Computed values

crystal; system; theory; remark; result
bare Ni(111) surface; ordered monolayer of the carboxylic acid C12H24O3 (R-COOH → RCOO* + ½ H2, R = 11-hydroxyundecyl), 4.81 molecules per nm², 1 per cell; BEEF-vdW on rev-vdW-DF2 geometries; "this kind of calculation missed its lab check; such changes were mostly too negative"; coating-induced work function change -2.00 eV
bare rutile SnO2(110); ordered monolayer of the carboxylic acid C12H25NO2 (R-COOH → RCOO* + H*, R = 11-aminoundecyl, H* on a surface anion), 3.11 molecules per nm², 2 per cell; rev-vdW-DF2; "this kind of calculation missed its lab check; sensitive to the slab's thickness; such changes were mostly too negative"; ΔWF upon coating (vacuum-level offset, band bending not included) -2.50 eV